Calculated properties

With HSE06, we obtain for monoclinic FePTe (No. 14) an average nearest-neighbor distance around P (CN = 3) of 2.224 angstrom.
Calculations on monoclinic NaPS<sub>2</sub> (No. 9) with r2SCAN yield an average nearest-neighbor distance around P (CN = 3) of 2.151 angstrom.
Calculations on B3PN2 (Cmcm) with r²SCAN+rVV10 yield an average nearest-neighbor distance around P (CN = 3) of 1.820 angstrom.